WSeS (R3m), carriers: electrons, per-atom: 0.05; r2SCAN; r2SCAN superconducting T_c for n-type doping of 0.05 electrons/atom 11.6 K; r2SCAN-based critical temperature for superconductivity in anisotropic theory under n-type doping of 0.05 electrons per atom 11.5 K; r2SCAN λ_ep at 0.05 e⁻/atom doping 1.17; r2SCAN logarithmically averaged phonon energy ħω_log with 0.05 added electrons per atom 11.2 meV